First-principles data

| crystal | system | method | remark | initial-state O 1s core-level shift (CLS) from the mean O binding energy in the defect-free film [eV] | initial-state contribution to the O 1s binding energy shift, referenced to the same atom with no defect present [eV] |
|---|---|---|---|---|---|
| amorphous InGaZnO_x (In/Ga/Zn molar ratio 2/3/1) | O atom (bonded to 4 In; 3.73 Å from the defect) at an O vacancy (charge +2; the missing O was bonded to 2 In, 1 Ga and 1 Zn; nearest metals In at 2.3 Å, In at 2.6 Å, Zn at 2.7 Å, Ga at 2.7 Å and In at 3.4 Å) | DFT (r2SCAN) | not checked against measurements; a learned potential made the glass; without the cell's charged background, about 0.2 eV higher per unit of positive charge; with the core hole its sign may differ | -0.10 | -0.16 |
| amorphous gallium-zinc oxide (1:1 Ga:Zn) | O atom (bonded to 2 Ga and 1 Zn; 3.39 Å from the defect) at interstitial H (charge -1; as a hydroxyl; nearest metals Zn at 2.5 Å, Zn at 2.6 Å, Zn at 3.0 Å, Ga at 3.0 Å and Zn at 3.2 Å) | DFT (r2SCAN) | not checked against measurements; a learned potential made the glass; metals trap two of the electrons; without the cell's charged background, about 0.2 eV higher per unit of positive charge; with the core hole its sign may differ | -0.24 | 0.10 |
| amorphous In-Ga oxide (In:Ga = 3:1) | O atom (bonded to 3 In; 3.95 Å from the defect) at interstitial H (charge -1; as a hydroxyl; nearest metals In at 2.4 Å, In at 2.6 Å, In at 2.8 Å, In at 2.8 Å and In at 3.5 Å) | DFT (r2SCAN) | not checked against measurements; a learned potential made the glass; it may ionize in a larger cell; metals trap two of the electrons, and in HSE06 such forms are almost never as stable as charge +1; includes a lasting rearrangement of the glass; without the cell's charged background, about 0.2 eV higher per unit of positive charge; with the core hole its sign may differ | 0.08 | 0.44 |
| amorphous indium-gallium oxide (1:2 In:Ga) | O atom (bonded to 3 Ga; 2.88 Å from the defect) at an O vacancy holding one H (charge -1; as H on metal; the missing O was bonded to 3 Ga; nearest metals Ga at 1.9 Å, Ga at 2.1 Å, Ga at 2.4 Å, Ga at 2.7 Å and Ga at 3.4 Å) | DFT (r2SCAN) | not checked against measurements; a learned potential made the glass; it may ionize in a larger cell; metals trap two of the electrons, and in HSE06 such forms are almost never as stable as charge +1; without the cell's charged background, about 0.2 eV higher per unit of positive charge; with the core hole its sign may differ | 0.18 | 0.30 |
| amorphous Ga-Zn oxide (Ga:Zn = 5:1) | O atom (bonded to 2 Ga and 1 Zn; 2.27 Å from the defect) at interstitial H (charge -1; as a hydroxyl; nearest metals Ga at 2.4 Å, Ga at 2.6 Å, Zn at 2.7 Å, Ga at 3.0 Å and Ga at 3.2 Å) | DFT (r2SCAN) | not checked against measurements; a learned potential made the glass; metals trap two of the electrons; includes a lasting rearrangement of the glass; without the cell's charged background, about 0.2 eV higher per unit of positive charge; with the core hole its sign may differ | -0.74 | -0.36 |
| amorphous InGaZnO_x (In/Ga/Zn molar ratio 2/1/2) | O atom (neighbours Ga at 1.84 Å (which has 4 O), Zn at 2.02 Å (5 O), Zn at 2.04 Å (4 O); 2.44 Å from the defect) at interstitial H (charge -1; as H on metal; nearest metals Zn at 1.7 Å, Ga at 2.0 Å, Zn at 2.0 Å, Ga at 3.1 Å and Zn at 3.2 Å) | DFT (r2SCAN) | not checked against measurements; a learned potential made the glass; usually not the lowest form at this charge; without the cell's charged background, about 0.2 eV higher per unit of positive charge; with the core hole its sign may differ | -0.55 | -0.60 |
| amorphous InGaZnO_x (In/Ga/Zn molar ratio 1/3/2) | O atom (bonded to 2 Ga and 1 Zn; 3.43 Å from the defect) at an O vacancy holding one H (charge +1; as H on metal; the missing O was bonded to 2 In and 1 Ga; nearest metals In at 1.9 Å, In at 2.1 Å, Ga at 2.8 Å, Zn at 3.3 Å and Ga at 3.4 Å) | DFT (r2SCAN) | not checked against measurements; a learned potential made the glass; without the cell's charged background, about 0.2 eV higher per unit of positive charge; with the core hole its sign may differ | 0.09 | 0.04 |
| amorphous InGaZnO_x (In/Ga/Zn molar ratio 1/4/1) | O atom (bonded to 2 In and 1 Ga; 3.40 Å from the defect) at an O vacancy holding one H (charge +1; as H on metal; the missing O was bonded to 2 Ga and 1 Zn; nearest metals Ga at 1.9 Å, Ga at 1.9 Å, Zn at 2.3 Å, Zn at 3.6 Å and Zn at 3.7 Å) | DFT (r2SCAN) | not checked against measurements; a learned potential made the glass; without the cell's charged background, about 0.2 eV higher per unit of positive charge; with the core hole its sign may differ | 0.35 | 0.12 |
| amorphous InGaZnO_x (In/Ga/Zn molar ratio 3/1/1) | O atom (bonded to 2 In, 1 Ga and 1 Zn; 2.56 Å from the defect) at an O vacancy holding one H (charge +1; as H on metal; the missing O was bonded to 2 In and 1 Ga; nearest metals Ga at 1.8 Å, In at 2.1 Å, In at 2.6 Å, In at 3.2 Å and In at 3.7 Å) | DFT (r2SCAN) | not checked against measurements; a learned potential made the glass; without the cell's charged background, about 0.2 eV higher per unit of positive charge; with the core hole its sign may differ | 0.50 | -0.01 |
| amorphous InGaZnO_x (In/Ga/Zn molar ratio 1/2/1) | O atom (bonded to 1 In, 1 Ga and 1 Zn; 3.16 Å from the defect) at interstitial H (charge +1; as a hydroxyl; nearest metals Zn at 2.2 Å, Zn at 2.6 Å, Ga at 2.7 Å, Ga at 2.8 Å and In at 2.9 Å) | DFT (r2SCAN) | not checked against measurements; a learned potential made the glass; without the cell's charged background, about 0.2 eV higher per unit of positive charge; with the core hole its sign may differ | -0.07 | 0.04 |
| amorphous InGaZnO_x (In/Ga/Zn molar ratio 1/3/6) | O atom (bonded to 1 Ga and 2 Zn; 2.60 Å from the defect) at an O vacancy holding one H (charge -1; as H on metal; the missing O was bonded to 2 Ga and 2 Zn; nearest metals Zn at 1.8 Å, Zn at 2.2 Å, Ga at 2.7 Å, Ga at 3.1 Å and Ga at 3.4 Å) | DFT (r2SCAN) | not checked against measurements; a learned potential made the glass; it may ionize in a larger cell; metals trap two of the electrons, and in HSE06 such forms are almost never as stable as charge +1; without the cell's charged background, about 0.2 eV higher per unit of positive charge; with the core hole its sign may differ | -0.21 | 0.17 |
| amorphous indium-zinc oxide (5:1 In:Zn) | O atom (bonded to 3 In and 1 Zn; 3.12 Å from the defect) at interstitial H (charge -1; as H on metal; nearest metals Zn at 1.8 Å, In at 2.0 Å, In at 3.3 Å, In at 3.3 Å and In at 3.4 Å) | DFT (r2SCAN) | not checked against measurements; a learned potential made the glass; usually not the lowest form at this charge; without the cell's charged background, about 0.2 eV higher per unit of positive charge; with the core hole its sign may differ | 0.25 | -0.19 |